Calculated properties

When gaseous WF2Cl4 (name: tetrachlorodifluorotungsten) is calculated with G0W0@ωB97X-D3(BJ)//ωB97X-D3(BJ) (remark: not checked against measurements), the EB of occupied level 1 (numbered from the HOMO, degenerate levels grouped) is 11.4 eV, the EB of occupied level 2 (numbered from the HOMO, degenerate levels grouped) is 12.1 eV, the EB of occupied level 3 (numbered from the HOMO, degenerate levels grouped) is 12.5 eV, the EB of occupied level 4 (numbered from the HOMO, degenerate levels grouped) is 12.8 eV, the EB of occupied level 5 (numbered from the HOMO, degenerate levels grouped) is 13.4 eV and the EB of occupied level 6 (numbered from the HOMO, degenerate levels grouped) is 14.8 eV.